Simulation summary

crystal  case  theory  remark  transition-state energy relative to the separated reactants [eV]  activation barrier from the adsorbed state [eV]  shift of the transition-state energy by the inhibitor, inhibited less uninhibited surface, each at its best site [eV]  adsorbed-product state energy with respect to the isolated reactants [eV]
bare W(110) slab  reaction Ru(tmm)(CO)3 → C7H5O3Ru* + H* (by C-H scission; Ru(tmm)(CO)3 = tricarbonyl(trimethylenemethane)ruthenium) at a full inhibitor layer of 3-hexyne (bound by hexyne → C6H9* + ½ H2; 3.4 per nm²), less one molecule per cell,, 1.48 nm² of surface per supercell  rev-vdW-DF2//r2SCAN+rVV10  not checked against measurements  0.05  0.80  5.05  -0.80